First-principles data

H-terminated Si(100)-(2×1) (initially one H per dimer atom) with 0.8 H atoms per nm² replaced by F, recoil ejection of F from the surface, fluorine at the very top of the slab, attached through 1 F–Si bond, recoiling perpendicularly outward, 0 K, 1.18 nm² cell | DFT (r2SCAN) | length of the F-Si bond anchoring it to the surface prior to recoil: 1.62 Å | net Bader charge of the kicked fluorine atom prior to recoil: -0.86 e